GGA-PBE run on trigonal PbGaIn₂Sr₂ (P3m1, trigonal) finished: cell length a = 4.820 angstrom
GGA-PBE run on rhombohedral In₄P₂AsSb (R3m, rhombohedral) finished: cell length a = 4.370 angstrom, unit-cell edge length c = 43.00 angstrom
GGA-PBE run on Y₂MgSe₄ spinel, substitutional Hf on the Y site, 25% Hf doping finished: cell length a = 11.54 angstrom, mean distance between the dopant and its 6 nearest neighbours = 2.732 angstrom, relative variation of the volume per atom = -3.603 %
r²SCAN run on Ti2CN (R-3m), W substituting for Ti (next to 6 N), 6.25% W finished: cell length a = 3.034 angstrom, unit-cell edge length c = 29.76 angstrom, mean distance between the dopant and its 6 nearest neighbours = 2.150 angstrom, relative variation of the volume per atom = 0.320 %
GGA-PBE run on trigonal Ga₂CO (P3m1, trigonal) finished: cell length a = 3.338 angstrom, unit-cell edge length c = 5.318 angstrom, ρ_calc = 5.420 g/cc, mean NN distance = 1.990 angstrom, shortest interatomic distance = 1.956 angstrom
GGA-PBEsol run on rhombohedral In₃Au₂Sb (R3m, rhombohedral) finished: cell length a = 4.647 angstrom, unit-cell edge length c = 23.02 angstrom
GGA-PBE run on rhombohedral ordered In₀.₅Ga₀.₅Sb (R3m, rhombohedral) finished: cell length a = 4.546 angstrom, unit-cell edge length c = 44.61 angstrom
GGA-PBEsol run on In2GeSiO7 (Cm) finished: cell length a = 6.600 angstrom, lattice parameter b = 8.771 angstrom, unit-cell edge length c = 4.848 angstrom, ρ_calc = 5.352 g/cc, mean NN distance = 1.764 angstrom, conventional unit cell angle β = 102.0 deg